Calculated properties

L10 MnAl, point defect As_Al, 1-in-16 replacement
functional: HSE06
remark: doubtful
net spin magnetic moment per cell: 54.5 μ_B

monoclinic BaAs₂O₆ (C2/c, monoclinic), point defect Ge_As (6-fold site), 1-in-8 replacement
functional: r²SCAN
net spin magnetic moment per cell: 1 μ_B
max. atomic spin moment m_s: 0.131 μ_B

tetragonal Cs₂MoOBr₅ (I4mm, tetragonal), point defect N_O, 1-in-4 replacement
functional: LDA
remark: doubtful: the moment doesn't fit the electron count, so bands are partly filled on this k-mesh
net spin magnetic moment per cell: 2.814 μ_B
max. atomic spin moment m_s: 0.857 μ_B

tetragonal Li₂InAlSe₄ (I4̄2m, tetragonal), point defect Ti_In, 1-in-4 replacement
functional: r2SCAN+rVV10
net spin magnetic moment per cell: 1 μ_B
max. atomic spin moment m_s: 0.875 μ_B

CsNaTiO3 (Cmcm), Ga substituting for Ti, 1 in 8
functional: PBEsol
net spin magnetic moment per cell: 1 μ_B
max. atomic spin moment m_s: 0.350 μ_B

trigonal Sr₃Fe₂GaO₉ (P3̄m1, trigonal), neutral point defect v_Sr (site 1 of 2), 45-atom simulation cell
functional: HISS
net spin magnetic moment per cell: 19 μ_B
max. atomic spin moment m_s: 3.300 μ_B

rhombohedral Ba₆Ni₅O₁₅ (R32, rhombohedral), neutral point defect v_Ni (site 2 of 3), 26-atom simulation cell
functional: SOGGA
net spin magnetic moment per cell: 2 μ_B
max. atomic spin moment m_s: 0.213 μ_B

orthorhombic Ca₂MgSe₃ (Immm, orthorhombic), point defect As_Se (site 2 of 2), 1-in-15 replacement
functional: LDA
remark: doubtful: the moment doesn't fit the electron count, so bands are partly filled on this k-mesh
net spin magnetic moment per cell: 0.850 μ_B
max. atomic spin moment m_s: 0.215 μ_B

HfGeO4 (I41/a), Au substituting for Ge, 1 in 4
functional: WC
net spin magnetic moment per cell: 1 μ_B
max. atomic spin moment m_s: 0.364 μ_B

cubic Mg₃VO₄ (Pm3̄m, cubic), neutral point defect Va_O (next to 6 Mg), 32-atom simulation cell
functional: PBEsol
net spin magnetic moment per cell: 0.000 μ_B
max. atomic spin moment m_s: 2.397 μ_B

rhombohedral SrCaNI (R3m, rhombohedral), point defect Bi_Ca, 1-in-7 replacement
functional: SOGGA11
net spin magnetic moment per cell: 1 μ_B
max. atomic spin moment m_s: 0.134 μ_B

demicheleite-(Cl) (BiSCl) (Pnma, orthorhombic), point defect Mg_Bi, 25% Mg substitution
functional: LDA
remark: doubtful: the moment doesn't fit the electron count, so bands are partly filled on this k-mesh
net spin magnetic moment per cell: 0.667 μ_B
max. atomic spin moment m_s: 0.261 μ_B